Task: estimate the binary-encounter-Bethe (BEB) theory on G0W0 levels//ωB97X-D3(BJ) result for gaseous GeFBr (name: bromofluorogermylene) (remark: not checked against measurements).
Answer: electron-impact total ionization cross section (TICS) at 12 eV 0.412 Å², electron-impact total ionization cross section (TICS) at 15 eV 1.62 Å², electron-impact total ionization cross section (TICS) at 20 eV 3.67 Å², electron-impact total ionization cross section (TICS) at 30 eV 6.31 Å², electron-impact total ionization cross section (TICS) at 50 eV 8.26 Å² and electron-impact total ionization cross section (TICS) at 70 eV 8.57 Å²